Calculated properties

Q: What does PBE give for CoNiSi4 (P4/mmm) (-0.75% uniaxial strain along [001])?
A: The lattice constant a is 3.824 Å, the lattice constant c is 5.326 Å, the density is 4.903 g/cm³, the mean distance to the nearest neighbour is 2.322 Å, the shortest distance from Ni to its first shell of neighbours is 2.343 Å and the longest distance from Ni to its first shell of neighbours is 2.343 Å.

Task: estimate the PBE result for Hf2CaPbO6 (P4/mmm) (at 3 GPa).
Answer: lattice constant a 5.827 Å, lattice constant c 4.119 Å, density 8.312 g/cm³, mean distance to the nearest neighbour 2.228 Å and mean distance from the Pb site to its 12 nearest neighbours 2.935 Å

Q: What does rev-vdW-DF2 give for MoSnO5 (P21/m) (+1.6% biaxial strain in the (001) plane)?
A: The lattice constant a is 6.638 Å, the lattice constant b is 3.943 Å, the lattice constant c is 6.892 Å, the density is 5.429 g/cm³, the mean distance to the nearest neighbour is 1.889 Å and the shortest distance from Mo to its first shell of neighbours is 1.690 Å.

Task: estimate the PBEsol result for ScAlN2 (P3m1) (at 20 GPa).
Answer: lattice constant a 3.412 Å, lattice constant c 4.205 Å, density 3.916 g/cm³, mean distance to the nearest neighbour 1.970 Å, shortest distance from Sc to its first shell of neighbours 1.970 Å and longest distance from Sc to its first shell of neighbours 2.102 Å

Q: What does PBE+U give for BaHoVO4 (Aem2)?
A: The lattice constant a is 5.690 Å, the lattice constant b is 5.538 Å and the lattice constant c is 12.61 Å.

Task: estimate the PBEsol result for Sn2CGe (P-4m2) (at 2 GPa).
Answer: lattice constant a 3.875 Å, lattice constant c 5.627 Å, density 6.328 g/cm³, mean distance to the nearest neighbour 2.331 Å, shortest distance from Ge to its first shell of neighbours 2.547 Å and longest distance from Ge to its first shell of neighbours 2.547 Å

Q: What does PBEsol give for ordered Ba0.5Sr0.5MoO3 (P4/mmm) (-1% biaxial strain in the (110) plane)?
A: The lattice constant a is 3.985 Å, the lattice constant c is 7.892 Å, the density is 6.796 g/cm³, the mean distance to the nearest neighbour is 2.136 Å, the shortest distance from O to its first shell of neighbours is 1.945 Å and the longest distance from O to its first shell of neighbours is 2.001 Å.

Task: estimate the PBE result for Fe2CoNi (P2/m) (-0.8% biaxial strain in the (100) plane).
Answer: lattice constant a 2.462 Å, lattice constant b 3.953 Å, lattice constant c 4.704 Å, density 8.439 g/cm³, mean distance to the nearest neighbour 2.423 Å and shortest distance from Co to its first shell of neighbours 2.415 Å

Q: What does PBEsol give for Y2O2Se (I4/mmm) (at 6 GPa)?
A: The lattice constant a is 3.725 Å, the lattice constant c is 11.65 Å, the density is 5.933 g/cm³, the mean distance to the nearest neighbour is 2.378 Å, the shortest distance from Se to its first shell of neighbours is 3.183 Å and the longest distance from Se to its first shell of neighbours is 4.039 Å.

Q: What does r2SCAN give for VTaN2 (Amm2) (-0.8% biaxial strain in the (001) plane)?
A: The lattice constant a is 2.841 Å, the lattice constant b is 5.488 Å, the lattice constant c is 9.920 Å, the density is 11.16 g/cm³, the mean distance to the nearest neighbour is 2.106 Å and the shortest distance from N to its first shell of neighbours is 2.091 Å.

Task: estimate the PBEsol result for Ge2Si (Imm2) (at 4 GPa).
Answer: lattice constant a 3.892 Å, lattice constant b 11.66 Å, lattice constant c 5.487 Å, density 4.626 g/cm³, mean distance to the nearest neighbour 2.369 Å and shortest distance from Ge to its first shell of neighbours 2.360 Å

Task: estimate the r2SCAN result for HfO2 (C2/m).
Answer: lattice constant a 13.08 Å, lattice constant b 3.950 Å, lattice constant c 6.961 Å, density 8.137 g/cm³, mean distance to the nearest neighbour 1.984 Å and β of the conventional cell 107.1 °
Experiment gives HfO2 (tetragonal, P42/nmc) a density of 10010 kg/m³.

Task: estimate the PBEsol result for Ba2SnTiO6 (P4/mmm) (+0.5% biaxial strain in the (110) plane).
Answer: lattice constant a 4.060 Å, lattice constant c 8.116 Å, density 6.667 g/cm³, mean distance to the nearest neighbour 2.165 Å, shortest distance from Ba to its first shell of neighbours 2.824 Å and longest distance from Ba to its first shell of neighbours 2.917 Å

Q: What does PBE give for SnPbK2Cl6 (P4/mmm)?
A: The lattice constant a is 5.630 Å, the lattice constant c is 11.25 Å, the density is 2.872 g/cm³ and the mean distance to the nearest neighbour is 3.022 Å.

Task: estimate the PBE+D3(BJ) result for 1T-TaS2 (P-3m1) (at 4 GPa).
Answer: lattice constant a 3.282 Å, lattice constant c 5.561 Å, density 7.844 g/cm³, mean distance to the nearest neighbour 2.451 Å, shortest distance from S to its first shell of neighbours 2.451 Å and longest distance from S to its first shell of neighbours 2.451 Å
In experiments on TaS2 (1T, P-3m1) at ambient pressure, a = 3.365, c = 5.853 Å (subcell, modified by charge density waves). In experiments on TaS2 (1s, P-3m1) at ambient pressure, the density is 7.16 g/cm³ (x-ray).

Task: estimate the PBE result for Ti4CrC5 (C2/m).
Answer: lattice constant a 5.237 Å, lattice constant b 3.041 Å, lattice constant c 12.46 Å and β of the conventional cell 98.10 °

Q: What does PBE give for CoIr5Sc2B2 (P4/mbm)?
A: The lattice constant a is 9.394 Å and the lattice constant c is 3.036 Å.
Measurements on CoIr5Sc2B2 (P4/mbm) find a = 9.303, c = 3.031 Å (Ti3Co5B2 type, 298 K).

Task: estimate the PBE result for Zr10Al3Sb3 (P-62m).
Answer: lattice constant a 8.387 Å, lattice constant c 5.720 Å, density 6.474 g/cm³, mean distance to the nearest neighbour 2.859 Å, shortest distance from Sb to its first shell of neighbours 2.906 Å and longest distance from Sb to its first shell of neighbours 3.377 Å

Task: estimate the r2SCAN result for ordered PbSe0.6Te0.4 (C2/m).
Answer: lattice constant a 7.743 Å, lattice constant b 4.470 Å, lattice constant c 18.41 Å, density 8.042 g/cm³, mean distance to the nearest neighbour 3.145 Å and β of the conventional cell 98.05 °

Task: estimate the LDA result for Nb4AsP3 (C2) (-2% biaxial strain in the (001) plane).
Answer: lattice constant a 4.623 Å, lattice constant b 11.09 Å, lattice constant c 4.758 Å, density 7.347 g/cm³, mean distance to the nearest neighbour 2.472 Å and shortest distance from Nb to its first shell of neighbours 2.460 Å

Q: What does PBEsol give for ordered SrHf0.5Zr0.5N2 (C2/m) (+3% uniaxial strain along [100])?
A: The lattice constant a is 12.25 Å, the lattice constant b is 3.316 Å, the lattice constant c is 5.758 Å, the density is 7.221 g/cm³, the mean distance to the nearest neighbour is 2.340 Å and the shortest distance from Hf to its first shell of neighbours is 2.244 Å.

Q: What does PBE+D3(BJ) give for SnSSe (P3m1) (-1.2% uniaxial strain along [1-100])?
A: The lattice constant a is 3.723 Å, the lattice constant c is 17.80 Å, the density is 5.318 g/cm³, the mean distance to the nearest neighbour is 2.636 Å, the shortest distance from S to its first shell of neighbours is 2.588 Å and the longest distance from S to its first shell of neighbours is 2.612 Å.

Task: estimate the PBEsol result for ordered In0.25Ga0.75P0.75As0.25 (P3m1).
Answer: lattice constant a 3.948 Å, lattice constant c 13.05 Å, density 4.637 g/cm³ and mean distance to the nearest neighbour 2.394 Å

Task: estimate the PBE result for NiCo2Ir (P4/mmm).
Answer: lattice constant a 2.597 Å, lattice constant c 7.089 Å, density 12.81 g/cm³, mean distance to the nearest neighbour 2.523 Å, shortest distance from Ir to its first shell of neighbours 2.597 Å and longest distance from Ir to its first shell of neighbours 2.607 Å

Task: estimate the r2SCAN result for WSnO5 (Pmn21) (-3% biaxial strain in the (010) plane).
Answer: lattice constant a 3.688 Å, lattice constant b 3.918 Å, lattice constant c 12.98 Å, density 6.777 g/cm³, mean distance to the nearest neighbour 1.866 Å and shortest distance from Sn to its first shell of neighbours 1.949 Å

Task: estimate the LDA result for TaWCrC (P-3m1) (+2.4% uniaxial strain along [0001]).
Answer: lattice constant a 2.958 Å, lattice constant c 13.44 Å, density 13.99 g/cm³, mean distance to the nearest neighbour 2.261 Å, shortest distance from Cr to its first shell of neighbours 2.632 Å and longest distance from Cr to its first shell of neighbours 2.958 Å

Q: What does r2SCAN give for TiSc2PbO6 (R32)?
A: The lattice constant a is 5.584 Å, the lattice constant c is 14.24 Å, the density is 5.713 g/cm³, the mean distance to the nearest neighbour is 1.975 Å, the shortest distance from O to its first shell of neighbours is 1.831 Å and the longest distance from O to its first shell of neighbours is 2.009 Å.

Q: What does rev-vdW-DF2 give for Sn4Si4C5Ge3 (P3m1) (at 6 GPa)?
A: The lattice constant a is 3.379 Å, the lattice constant c is 26.27 Å, the density is 5.530 g/cm³, the mean distance to the nearest neighbour is 2.075 Å, the shortest distance from C to its first shell of neighbours is 1.822 Å and the longest distance from C to its first shell of neighbours is 2.141 Å.

Q: What does PBEsol give for SbTe4 (P4/mcc) (+2.4% biaxial strain in the (001) plane)?
A: The lattice constant a is 6.492 Å, the lattice constant c is 7.479 Å, the density is 6.661 g/cm³, the mean distance to the nearest neighbour is 2.930 Å, the shortest distance from Sb to its first shell of neighbours is 3.223 Å and the longest distance from Sb to its first shell of neighbours is 3.223 Å.

Q: What does PBEsol give for ordered Na0.5Li0.5AsSe2 (Cm)?
A: The lattice constant a is 5.592 Å, the lattice constant b is 5.485 Å, the lattice constant c is 11.72 Å, the density is 4.590 g/cm³, the mean distance to the nearest neighbour is 2.470 Å and the β of the conventional cell is 93.86 °.

Task: estimate the PBEsol result for ScZnAlC2 (P-4m2) (at 3 GPa).
Answer: lattice constant a 3.623 Å, lattice constant c 4.901 Å, density 4.166 g/cm³, mean distance to the nearest neighbour 2.183 Å, shortest distance from Zn to its first shell of neighbours 2.181 Å and longest distance from Zn to its first shell of neighbours 2.562 Å

Task: estimate the PBEsol result for ordered Ta0.6Nb0.4Ru (P4/mmm) (-1% biaxial strain in the (110) plane).
Answer: lattice constant a 3.029 Å, lattice constant c 16.79 Å, density 13.30 g/cm³, mean distance to the nearest neighbour 2.674 Å, shortest distance from Ru to its first shell of neighbours 2.641 Å and longest distance from Ru to its first shell of neighbours 3.197 Å